Computed values

Compound	Symmetry	System	Theory	Remark	Result
Sc3Pd2Zn	P4/mmm	-	PET-MAD-S 1.6 (machine-learned potential)	without LO-TO splitting	maximum zone-center phonon frequency (no LO-TO splitting) 239 cm⁻¹
(100)-oriented RhPt2B surface	#59	5.6 Å film	HSE06	-	calculated band gap 0.0 eV